* Tl3Pu2Br8 in C2/m, monoclinic: r2SCAN+rVV10 volume magnetization μ0M 0.27 T, DOS spin polarization at EF 100 %
* ordered LaGa0.5Al0.5 in P21/m, monoclinic: r2SCAN volume magnetization μ0M 0.035 T, DOS spin polarization at EF 40 %
* Bi2FeIrO8 in Cmmm, orthorhombic: r2SCAN+U volume magnetization μ0M 0.25 T, DOS spin polarization at EF -19 %
* TlAgIrF6 in C2, monoclinic: r2SCAN volume magnetization μ0M 0.070 T